First-principles data

[PBEsol] Au2CdGeS4 (Pmn21, No. 31), -1.6% isotropic strain within the (100) plane: conduction-band effective mass = 0.51 mₑ
[PBEsol] AlB4N5 (Imm2, No. 44) (remark: doubtful): conduction-band effective mass = 0.40 mₑ
[PBEsol] B1 ZnO, -1.5% strain along [111], no Poisson relaxation: conduction-band effective mass = 0.19 mₑ [measured: unstrained ZnO (phase not stated): electron mass 0.27 m_e (4 K)]
[LAK] Cs5AuO2Se (P4/mmm, No. 123): conduction-band effective mass = 1.00 mₑ
[GFN1-xTB (tight binding)] AlB6As7 (R3, No. 146): conduction-band effective mass = 0.32 mₑ
[optPBE-vdW] Br3F (Cmc21, No. 36), at p = 2 GPa: conduction-band effective mass = 0.49 mₑ
[TASK] cesium potassium sulfide (CsK3S2) (P-4m2, No. 115): conduction-band effective mass = 0.46 mₑ
[r²SCAN+D3(BJ)] C2H8ClNOGe (P-1, No. 2), at p = 1.5 GPa: conduction-band effective mass = 1.12 mₑ